First-principles data

| formula | symmetry | case | theory | remark | result |
|---|---|---|---|---|---|
| Li2TeS3 | P2_1/c | - | DFT-HSE06 | doubtful: it includes the strain energy of another functional's geometry | enthalpy of formation -0.73 eV atom⁻¹ |
| (100)-oriented PdSeI2 surface | P-1 | slab thickness = 12.3 Å | SCAN+rVV10 | - | conduction band minimum below the vacuum level 5.27 eV |
| Zn2Ca3BaN2Sb2 | Pm | - | WC | - | formation energy referenced to the P21/m phases of Ca2ZnNSb and Ba2ZnNSb 9.900 meV per atom |
| Cu4As | I4/m | (110) surface, 4.1 Å film | WC | doubtful: it includes the strain energy of another functional's geometry | surface formation energy 1.76 J/m2 |
| RhIr3V12 | Fm-3 | - | mBEEF | doubtful: it includes the strain energy of another functional's geometry | enthalpy of formation -0.55 eV atom⁻¹ |
| InSc2Cu3O6 | C2/m | - | LAK | - | conduction-band effective mass 0.75 mₑ |
| Au5Pd3Nb | Imm2 | - | DFT-r2SCAN | - | mean Au–neighbor distance (12 nearest neighbors) 2.877 angstrom |
| (010)-oriented Al3InAs3Sb surface | Cm | slab thickness = 6.3 Å | DFT (LDA) | - | E_vac − E_VBM 5.31 eV |
| VAg2KO4 | I-42m | - | DFT-HSE06 | - | average volume per atom 15.8 Å³ per atom |
| VTi3N2 | Imma | - | vdW-DF-cx | doubtful: it includes the strain energy of another functional's geometry | formation energy referenced to the P42/mnm phases of Ti2N and V2N -0.718 meV per atom |
| HgCs2F4 | I4/mmm | Rb incorporated on the Cs sublattice, 25% Rb-doped | DD-r2SCANH | - | theoretical largest eigenvalue gap in the neighborhood of the Fermi level 6.040 eV; theoretical E_LUMO − E_HOMO 6.040 eV |
| SnGaMg2Sr2 | Pmc2_1 | - | DFT-HSE06 | - | theoretical bandgap 0.00 eV |